DFT results

Q: What does r²SCAN+D3(BJ)-ATM give for an indium dopant on a zinc site in kesterite copper zinc silicon selenide (1 in 4)?
A: The substitutional energy is 1.7 eV.

Q: What does DFT-PBE give for the (100) surface of Ru2GeSi in P21 (9.6 Å film)?
A: The vacuum work function is 4.6 eV.